At the r²SCAN level, vanadium metal (space group Im$\bar{3}$m, cubic) (under [111] uniaxial tensile stress) shows a length of the most stretched V–V bond at 0% tensile strain of 2.583 Å, a length of the most stretched V–V bond at 1% tensile strain of 2.609 Å, a length of the most stretched V–V bond at 2.5% tensile strain of 2.647 Å, a length of the most stretched V–V bond at 5% tensile strain of 2.712 Å, a length of the most stretched V–V bond at 5.6% tensile strain of 2.728 Å and a length of the most stretched V–V bond at 6.2% tensile strain of 2.744 Å.